Simulation summary

r2SCAN+rVV10 run on Zn_6 cluster on graphene, lowest in energy among the flat-lying isomers finished: minimum Zn–Zn distance within the cluster = 2.55 Å, nearest-neighbor distance to a surface C atom = 3.25 Å, total Bader charge of the cluster = 0.09 e, total Hirshfeld spin moment of the cluster = 0.0 μB, energy to detach the cluster from the support with its shape held frozen (positive if bound) = 0.95 eV
r2SCAN+rVV10 run on Zn_6 on F-terminated TiN(111), F filling every site of the next N layer, lowest-energy 3D or upright configuration (remark: an idealized termination) finished: minimum Zn–Zn distance within the cluster = 2.56 Å, nearest-neighbor distance to a surface F atom = 3.21 Å, total Bader charge of the cluster = 0.15 e, total Hirshfeld spin moment of the cluster = 0.0 μB, energy to detach the cluster from the support with its shape held frozen (positive if bound) = 0.67 eV
r2SCAN+rVV10 run on 5-atom Zn cluster on the bare, p(2×2)-reconstructed Ge(100) surface with buckled dimers, lowest in energy among the flat-lying isomers finished: minimum Zn–Zn distance within the cluster = 2.40 Å, nearest-neighbor distance to a surface Ge atom = 2.45 Å, total Bader charge of the cluster = 1.03 e, total Hirshfeld spin moment of the cluster = 0.0 μB, energy to detach the cluster from the support with its shape held frozen (positive if bound) = 7.46 eV